Computed values

With r²SCAN+U, we obtain for MnMo2O4 (Fd-3m) an energy gain of the lowest magnetic state found (collinear or noncollinear) over the trial's own order of 0.0 meV per magnetic atom, an energy gain of noncollinear order at fixed geometry of 2.7 meV per magnetic atom, a stabilisation energy of non-collinear magnetic order with respect to the lowest-energy collinear order of 0.0 meV per magnetic atom, an energy lowering from the most stable planar or collinear to a non-coplanar spin structure of 0.0 meV per magnetic atom, an energy of the FM state above the lowest magnetic order (collinear or noncollinear) of 138 meV per magnetic atom and a net magnetization μ₀M with unconstrained spin directions of 0.00 T. Calculations on FeOBr (P3m1) with r²SCAN+U+rVV10 yield an energy gain of the lowest magnetic state found (collinear or noncollinear) over the trial's own order of 10.2 meV per magnetic atom, an energy gain of noncollinear order at fixed geometry of 12.6 meV per magnetic atom, an angle between the closest noncollinear magnetic moments of 120 degrees, a stabilisation energy of non-collinear magnetic order with respect to the lowest-energy collinear order of 9.1 meV per magnetic atom, an energy lowering from the most stable planar or collinear to a non-coplanar spin structure of 0.0 meV per magnetic atom and an energy of the FM state above the lowest magnetic order (collinear or noncollinear) of 98 meV per magnetic atom. Calculations on Fe2AlIrO6 (Pnnm) with r²SCAN yield an energy gain of the lowest magnetic state found (collinear or noncollinear) over the trial's own order of 19.5 meV per magnetic atom, an energy gain of noncollinear order at fixed geometry of 7.7 meV per magnetic atom, an angle between the closest noncollinear magnetic moments of 120 degrees, a stabilisation energy of non-collinear magnetic order with respect to the lowest-energy collinear order of 19.5 meV per magnetic atom, an energy lowering from the most stable planar or collinear to a non-coplanar spin structure of 0.0 meV per magnetic atom and an energy of the FM state above the lowest magnetic order (collinear or noncollinear) of 363 meV per magnetic atom. With r²SCAN+U, we obtain for CuFeRh2O5 (P-6m2) an energy gain of the lowest magnetic state found (collinear or noncollinear) over the trial's own order of 20.1 meV per magnetic atom, an energy gain of noncollinear order at fixed geometry of 24.9 meV per magnetic atom, a stabilisation energy of non-collinear magnetic order with respect to the lowest-energy collinear order of 20.1 meV per magnetic atom and an energy of the FM state above the lowest magnetic order (collinear or noncollinear) of 316 meV per magnetic atom. Calculations on Ba3SrMg2Ir2O12 (Pn-3m) with r²SCAN yield an energy gain of the lowest magnetic state found (collinear or noncollinear) over the trial's own order of 5.9 meV per magnetic atom, an energy gain of noncollinear order at fixed geometry of 3.6 meV per magnetic atom, an angle between the closest noncollinear magnetic moments of 109 degrees, a stabilisation energy of non-collinear magnetic order with respect to the lowest-energy collinear order of 3.4 meV per magnetic atom, an energy lowering from the most stable planar or collinear to a non-coplanar spin structure of 1.0 meV per magnetic atom and a net magnetization μ₀M with unconstrained spin directions of 0.00 T. With r²SCAN, we obtain for FeAl3N4 (P3m1) an energy gain of the lowest magnetic state found (collinear or noncollinear) over the trial's own order of 41.6 meV per magnetic atom, an energy gain of noncollinear order at fixed geometry of 58.5 meV per magnetic atom, an angle between the closest noncollinear magnetic moments of 120 degrees, a stabilisation energy of non-collinear magnetic order with respect to the lowest-energy collinear order of 41.6 meV per magnetic atom, an energy lowering from the most stable planar or collinear to a non-coplanar spin structure of 0.0 meV per magnetic atom and an energy of the FM state above the lowest magnetic order (collinear or noncollinear) of 606 meV per magnetic atom. Calculations on Ca4Ru3SbO14 (R-3m) with r²SCAN yield an energy gain of the lowest magnetic state found (collinear or noncollinear) over the trial's own order of 0.0 meV per magnetic atom, an energy gain of noncollinear order at fixed geometry of 13.6 meV per magnetic atom, a stabilisation energy of non-collinear magnetic order with respect to the lowest-energy collinear order of 0.0 meV per magnetic atom, an energy lowering from the most stable planar or collinear to a non-coplanar spin structure of 0.0 meV per magnetic atom, an energy of the FM state above the lowest magnetic order (collinear or noncollinear) of 72 meV per magnetic atom and a net magnetization μ₀M with unconstrained spin directions of 0.00 T. With r²SCAN+U, we obtain for LaCu3AlTc3O12 (P2/c) an energy gain of the lowest magnetic state found (collinear or noncollinear) over the trial's own order of 0.5 meV per magnetic atom, an energy gain of noncollinear order at fixed geometry of 0.0 meV per magnetic atom, an angle between the closest noncollinear magnetic moments of 160 degrees, a stabilisation energy of non-collinear magnetic order with respect to the lowest-energy collinear order of 0.5 meV per magnetic atom, an energy lowering from the most stable planar or collinear to a non-coplanar spin structure of 0.0 meV per magnetic atom and an energy of the FM state above the lowest magnetic order (collinear or noncollinear) of 175 meV per magnetic atom. Calculations on Fe3(PO4)(OH)6·3H2O (Cmc21) with r²SCAN+U+rVV10 yield an energy gain of the lowest magnetic state found (collinear or noncollinear) over the trial's own order of 11.7 meV per magnetic atom, an energy gain of noncollinear order at fixed geometry of 11.0 meV per magnetic atom, a stabilisation energy of non-collinear magnetic order with respect to the lowest-energy collinear order of 11.7 meV per magnetic atom, an energy lowering from the most stable planar or collinear to a non-coplanar spin structure of 0.0 meV per magnetic atom and an energy of the FM state above the lowest magnetic order (collinear or noncollinear) of 101 meV per magnetic atom. With r²SCAN+U, we obtain for Fe7O8 (P-1) an energy gain of the lowest magnetic state found (collinear or noncollinear) over the trial's own order of 1.5 meV per magnetic atom, an energy gain of noncollinear order at fixed geometry of 0.0 meV per magnetic atom, a stabilisation energy of non-collinear magnetic order with respect to the lowest-energy collinear order of 0.0 meV per magnetic atom, an energy lowering from the most stable planar or collinear to a non-coplanar spin structure of 0.0 meV per magnetic atom, an energy of the FM state above the lowest magnetic order (collinear or noncollinear) of 43 meV per magnetic atom and a net magnetization μ₀M with unconstrained spin directions of 0.00 T. With r²SCAN+U, we obtain for NaBaTi5OsO14 (R3m) an energy gain of the lowest magnetic state found (collinear or noncollinear) over the trial's own order of 17.6 meV per magnetic atom, an energy gain of noncollinear order at fixed geometry of 11.8 meV per magnetic atom, an angle between the closest noncollinear magnetic moments of 120 degrees, a stabilisation energy of non-collinear magnetic order with respect to the lowest-energy collinear order of 11.8 meV per magnetic atom, an energy lowering from the most stable planar or collinear to a non-coplanar spin structure of 0.0 meV per magnetic atom and an energy of the FM state above the lowest magnetic order (collinear or noncollinear) of 151 meV per magnetic atom. Calculations on Cu3TcO4 (P-43m) with r²SCAN+U yield an energy gain of the lowest magnetic state found (collinear or noncollinear) over the trial's own order of 0.0 meV per magnetic atom, an energy gain of noncollinear order at fixed geometry of 0.0 meV per magnetic atom, a stabilisation energy of non-collinear magnetic order with respect to the lowest-energy collinear order of 0.0 meV per magnetic atom, an energy lowering from the most stable planar or collinear to a non-coplanar spin structure of 0.0 meV per magnetic atom, an energy of the FM state above the lowest magnetic order (collinear or noncollinear) of 17 meV per magnetic atom and a net magnetization μ₀M with unconstrained spin directions of 0.00 T. Calculations on MnFe6In3GaTiO18 (Pc) with r²SCAN+U yield an energy gain of the lowest magnetic state found (collinear or noncollinear) over the trial's own order of 6.6 meV per magnetic atom, an energy gain of noncollinear order at fixed geometry of 7.8 meV per magnetic atom, an angle between the closest noncollinear magnetic moments of 174 degrees, a stabilisation energy of non-collinear magnetic order with respect to the lowest-energy collinear order of 6.6 meV per magnetic atom, an energy lowering from the most stable planar or collinear to a non-coplanar spin structure of 0.0 meV per magnetic atom and an energy of the FM state above the lowest magnetic order (collinear or noncollinear) of 170 meV per magnetic atom. With r²SCAN, we obtain for MgFe2RuO6 (R3) an energy gain of the lowest magnetic state found (collinear or noncollinear) over the trial's own order of 0.0 meV per magnetic atom, an energy gain of noncollinear order at fixed geometry of 0.0 meV per magnetic atom, a stabilisation energy of non-collinear magnetic order with respect to the lowest-energy collinear order of 0.0 meV per magnetic atom, an energy lowering from the most stable planar or collinear to a non-coplanar spin structure of 0.0 meV per magnetic atom, an energy of the FM state above the lowest magnetic order (collinear or noncollinear) of 159 meV per magnetic atom and a net magnetization μ₀M with unconstrained spin directions of 0.23 T. Calculations on NaCuMnSe2 (P3m1) with r²SCAN yield an energy gain of the lowest magnetic state found (collinear or noncollinear) over the trial's own order of 11.0 meV per magnetic atom, an energy gain of noncollinear order at fixed geometry of 11.9 meV per magnetic atom, an angle between the closest noncollinear magnetic moments of 120 degrees, a stabilisation energy of non-collinear magnetic order with respect to the lowest-energy collinear order of 11.0 meV per magnetic atom, an energy lowering from the most stable planar or collinear to a non-coplanar spin structure of 0.0 meV per magnetic atom and an energy of the FM state above the lowest magnetic order (collinear or noncollinear) of 102 meV per magnetic atom. Calculations on Fe2GeO5 (Pbam) with r²SCAN+U yield an energy gain of the lowest magnetic state found (collinear or noncollinear) over the trial's own order of 1.2 meV per magnetic atom, an energy gain of noncollinear order at fixed geometry of 1.8 meV per magnetic atom, an angle between the closest noncollinear magnetic moments of 105 degrees, a stabilisation energy of non-collinear magnetic order with respect to the lowest-energy collinear order of 1.2 meV per magnetic atom, an energy lowering from the most stable planar or collinear to a non-coplanar spin structure of 0.0 meV per magnetic atom and an energy of the FM state above the lowest magnetic order (collinear or noncollinear) of 208 meV per magnetic atom. With r²SCAN, we obtain for BaTiIrO6 (P312) an energy gain of the lowest magnetic state found (collinear or noncollinear) over the trial's own order of 4.1 meV per magnetic atom, an energy gain of noncollinear order at fixed geometry of 2.7 meV per magnetic atom and a stabilisation energy of non-collinear magnetic order with respect to the lowest-energy collinear order of 2.5 meV per magnetic atom. Calculations on Li2Mn2GeO5 (Cmc2_1) with r²SCAN+U yield an energy gain of the lowest magnetic state found (collinear or noncollinear) over the trial's own order of 0.0 meV per magnetic atom, an energy gain of noncollinear order at fixed geometry of 0.0 meV per magnetic atom, a stabilisation energy of non-collinear magnetic order with respect to the lowest-energy collinear order of 0.0 meV per magnetic atom, an energy lowering from the most stable planar or collinear to a non-coplanar spin structure of 0.0 meV per magnetic atom, an energy of the FM state above the lowest magnetic order (collinear or noncollinear) of 84 meV per magnetic atom and a net magnetization μ₀M with unconstrained spin directions of 0.00 T. With r²SCAN+U, we obtain for Ti3V10O16 (R-3m) an energy gain of the lowest magnetic state found (collinear or noncollinear) over the trial's own order of 5.9 meV per magnetic atom, an energy gain of noncollinear order at fixed geometry of 13.6 meV per magnetic atom, an angle between the closest noncollinear magnetic moments of 123 degrees, a stabilisation energy of non-collinear magnetic order with respect to the lowest-energy collinear order of 5.9 meV per magnetic atom, an energy lowering from the most stable planar or collinear to a non-coplanar spin structure of 2.5 meV per magnetic atom and an energy of the FM state above the lowest magnetic order (collinear or noncollinear) of 246 meV per magnetic atom. With r²SCAN+U, we obtain for MnFeRuO6 (P312) an energy gain of the lowest magnetic state found (collinear or noncollinear) over the trial's own order of 0.0 meV per magnetic atom, an energy gain of noncollinear order at fixed geometry of 0.0 meV per magnetic atom, a stabilisation energy of non-collinear magnetic order with respect to the lowest-energy collinear order of 0.0 meV per magnetic atom, an energy lowering from the most stable planar or collinear to a non-coplanar spin structure of 0.0 meV per magnetic atom, an energy of the FM state above the lowest magnetic order (collinear or noncollinear) of 137 meV per magnetic atom and a net magnetization μ₀M with unconstrained spin directions of 0.13 T. Calculations on Cu6HfO8 (Fm-3m) with r²SCAN+U yield an energy gain of the lowest magnetic state found (collinear or noncollinear) over the trial's own order of 0.0 meV per magnetic atom, an energy gain of noncollinear order at fixed geometry of 1.5 meV per magnetic atom, a stabilisation energy of non-collinear magnetic order with respect to the lowest-energy collinear order of 0.0 meV per magnetic atom, an energy lowering from the most stable planar or collinear to a non-coplanar spin structure of 0.0 meV per magnetic atom, an energy of the FM state above the lowest magnetic order (collinear or noncollinear) of 52 meV per magnetic atom and a net magnetization μ₀M with unconstrained spin directions of 0.00 T. With r²SCAN+U+rVV10, we obtain for La2Cu3O6 (Cmm2) an energy gain of the lowest magnetic state found (collinear or noncollinear) over the trial's own order of 0.0 meV per magnetic atom, an energy gain of noncollinear order at fixed geometry of 0.0 meV per magnetic atom, a stabilisation energy of non-collinear magnetic order with respect to the lowest-energy collinear order of 0.0 meV per magnetic atom, an energy lowering from the most stable planar or collinear to a non-coplanar spin structure of 0.0 meV per magnetic atom, an energy of the FM state above the lowest magnetic order (collinear or noncollinear) of 4 meV per magnetic atom and a net magnetization μ₀M with unconstrained spin directions of 0.00 T. With r²SCAN+U, we obtain for Li2MnNb2O5 (R3m) an energy gain of the lowest magnetic state found (collinear or noncollinear) over the trial's own order of 26.8 meV per magnetic atom, an energy gain of noncollinear order at fixed geometry of 41.0 meV per magnetic atom, an angle between the closest noncollinear magnetic moments of 120 degrees, a stabilisation energy of non-collinear magnetic order with respect to the lowest-energy collinear order of 26.8 meV per magnetic atom, an energy lowering from the most stable planar or collinear to a non-coplanar spin structure of 0.0 meV per magnetic atom and an energy of the FM state above the lowest magnetic order (collinear or noncollinear) of 318 meV per magnetic atom. Calculations on TiV2O4 (P-3m1) with r²SCAN+U yield an energy gain of the lowest magnetic state found (collinear or noncollinear) over the trial's own order of 0.5 meV per magnetic atom, an energy gain of noncollinear order at fixed geometry of 21.0 meV per magnetic atom, an angle between the closest noncollinear magnetic moments of 120 degrees, a stabilisation energy of non-collinear magnetic order with respect to the lowest-energy collinear order of 0.5 meV per magnetic atom, an energy lowering from the most stable planar or collinear to a non-coplanar spin structure of 0.0 meV per magnetic atom and an energy of the FM state above the lowest magnetic order (collinear or noncollinear) of 204 meV per magnetic atom. With r²SCAN+U+rVV10, we obtain for Cu3FeGaRh3O9 (P3m1) an energy gain of the lowest magnetic state found (collinear or noncollinear) over the trial's own order of 27.4 meV per magnetic atom, an energy gain of noncollinear order at fixed geometry of 26.7 meV per magnetic atom, an angle between the closest noncollinear magnetic moments of 120 degrees, a stabilisation energy of non-collinear magnetic order with respect to the lowest-energy collinear order of 22.6 meV per magnetic atom, an energy lowering from the most stable planar or collinear to a non-coplanar spin structure of 0.0 meV per magnetic atom and a net magnetization μ₀M with unconstrained spin directions of 0.00 T. With r²SCAN+U, we obtain for Na2Mn3SiO6 (P31m) an energy gain of the lowest magnetic state found (collinear or noncollinear) over the trial's own order of 8.0 meV per magnetic atom, an energy gain of noncollinear order at fixed geometry of 9.0 meV per magnetic atom, an angle between the closest noncollinear magnetic moments of 120 degrees, a stabilisation energy of non-collinear magnetic order with respect to the lowest-energy collinear order of 8.0 meV per magnetic atom, an energy lowering from the most stable planar or collinear to a non-coplanar spin structure of 0.0 meV per magnetic atom and an energy of the FM state above the lowest magnetic order (collinear or noncollinear) of 85 meV per magnetic atom. Calculations on SrMn3O4 (Cc) with r²SCAN+U yield an energy gain of the lowest magnetic state found (collinear or noncollinear) over the trial's own order of 2.6 meV per magnetic atom, an energy gain of noncollinear order at fixed geometry of 0.9 meV per magnetic atom and a stabilisation energy of non-collinear magnetic order with respect to the lowest-energy collinear order of 2.6 meV per magnetic atom. With r²SCAN+U, we obtain for Ni2TiO4 (Fd-3m) an energy gain of the lowest magnetic state found (collinear or noncollinear) over the trial's own order of 0.0 meV per magnetic atom, an energy gain of noncollinear order at fixed geometry of 0.0 meV per magnetic atom, a stabilisation energy of non-collinear magnetic order with respect to the lowest-energy collinear order of 0.0 meV per magnetic atom, an energy lowering from the most stable planar or collinear to a non-coplanar spin structure of 0.0 meV per magnetic atom, an energy of the FM state above the lowest magnetic order (collinear or noncollinear) of 0.0 meV per magnetic atom and a net magnetisation per magnetic atom with non-collinear spins allowed of 2.00 μB. With r²SCAN+U+rVV10, we obtain for PrCu3ScTc3O12 (P2/c) an energy gain of the lowest magnetic state found (collinear or noncollinear) over the trial's own order of 0.7 meV per magnetic atom, an energy gain of noncollinear order at fixed geometry of 0.5 meV per magnetic atom, an angle between the closest noncollinear magnetic moments of 170 degrees, a stabilisation energy of non-collinear magnetic order with respect to the lowest-energy collinear order of 0.7 meV per magnetic atom and an energy lowering from the most stable planar or collinear to a non-coplanar spin structure of 0.0 meV per magnetic atom. Calculations on Fe2O3 (C2/m) with r²SCAN+U yield an energy gain of the lowest magnetic state found (collinear or noncollinear) over the trial's own order of 10.0 meV per magnetic atom, an energy gain of noncollinear order at fixed geometry of 11.9 meV per magnetic atom, an angle between the closest noncollinear magnetic moments of 127 degrees, a stabilisation energy of non-collinear magnetic order with respect to the lowest-energy collinear order of 10.0 meV per magnetic atom, an energy lowering from the most stable planar or collinear to a non-coplanar spin structure of 0.8 meV per magnetic atom and an energy of the FM state above the lowest magnetic order (collinear or noncollinear) of 224 meV per magnetic atom. Calculations on CuMnSc2O5 (P-6m2) with r²SCAN+U yield an energy gain of the lowest magnetic state found (collinear or noncollinear) over the trial's own order of 11.0 meV per magnetic atom, an energy gain of noncollinear order at fixed geometry of 11.1 meV per magnetic atom, an angle between the closest noncollinear magnetic moments of 120 degrees, a stabilisation energy of non-collinear magnetic order with respect to the lowest-energy collinear order of 10.9 meV per magnetic atom, an energy lowering from the most stable planar or collinear to a non-coplanar spin structure of 0.0 meV per magnetic atom and a net magnetization μ₀M with unconstrained spin directions of 0.00 T. Calculations on Sc3MoO6 (R-3) with r²SCAN+U yield an energy gain of the lowest magnetic state found (collinear or noncollinear) over the trial's own order of 0.0 meV per magnetic atom, an energy gain of noncollinear order at fixed geometry of 0.0 meV per magnetic atom, a stabilisation energy of non-collinear magnetic order with respect to the lowest-energy collinear order of 0.0 meV per magnetic atom, an energy lowering from the most stable planar or collinear to a non-coplanar spin structure of 0.0 meV per magnetic atom, an energy of the FM state above the lowest magnetic order (collinear or noncollinear) of 2 meV per magnetic atom and a net magnetization μ₀M with unconstrained spin directions of 0.00 T.